| crystal | space group | method | remark | result | measured |
|---|---|---|---|---|---|
| InB₇N₈ | Imm2 | r²SCAN+rVV10 | - | average DOS within approximately ±0.4 eV of the Fermi level 0.039 states/eV per atom | - |
| B7P3As2Sb2 | R3m | HSE | doubtful: it includes the strain energy of another functional's geometry | heat of formation -0.04 eV atom⁻¹ | - |
| Au₄Cu₃Hg | I4/mmm | MACE-MPA-0 (machine-learned potential) | - | softest optical mode frequency at q = 0 (negative if unstable) 53.07 cm⁻¹ | - |
| La₂O₃ (lanthanum oxide) | Pnma | r²SCANh | - | calculated E_g^dir 3.945 eV | La2O3 (C-form, Ia-3): optical gap 5.6 eV (film, onset of strong absorption, UV absorption edge) |